DFT results

a trivalent silicon defect bonded to three oxygen atoms near the SiO₂/Si(111) interface in model 2 (1.2 Å into the amorphous SiO2 from interface 1, total charge 0, reaction: Si• + H2 → Si-H + H) was studied in r2SCAN+rVV10 (remark: one path at one site in one model; the same calculation in HSE06 missed its lab check), where its barrier for the forward reaction equals 0.42 eV, its activation energy of the reverse reaction equals 0.09 eV and its energy difference between final and initial states, E_f − Ei equals 0.32 eV. A Si dangling bond (backed by three Si, a centre of the Pb family) near the interface of HfO2/SiO2 on Si(110) (0.6 Å into the Si from interface 4, the lower (110) face of Si against SiO2, total charge 0, reaction: Si• + H2 → Si-H + H) was studied in RPBE (remark: one path at one site in one model; the released atom ends up bonded, not free; the same calculation in HSE06 missed its lab check), where its barrier for the forward reaction equals 0.83 eV, its activation energy of the reverse reaction equals 0.53 eV and its energy difference between final and initial states, E_f − Ei equals 0.30 eV. the •Si≡O3 defect near the interface of SiO₂ on Si-strained Si₀.₇₅Ge₀.₂₅(110) (4.3 Å into the amorphous SiO2 from interface 2, total charge 0, reaction: Si-Cl + H2O → Si-OH + HCl) was studied in DFT (r2SCAN) (remark: one path at one site in one model; an end point may not be fully relaxed; not checked against measurements), where its barrier for the forward reaction equals 1.01 eV, its activation energy of the reverse reaction equals 0.53 eV and its energy difference between final and initial states, E_f − Ei equals 0.47 eV. a regular Si-N bond near the nitrided SiO₂/4H-SiC interface on the polar faces (1.2 Å into the 4H-SiC from interface 2, the C face, (000-1), of 4H-SiC against nitrided SiO2, total charge 0, reaction: Si-N + H2 → Si-H + H-N) was studied in hybrid DFT (HSE06) (remark: one path at one site in one model; not checked against measurements), where its barrier for the forward reaction equals 1.74 eV, its activation energy of the reverse reaction equals 0.77 eV and its energy difference between final and initial states, E_f − Ei equals 0.97 eV.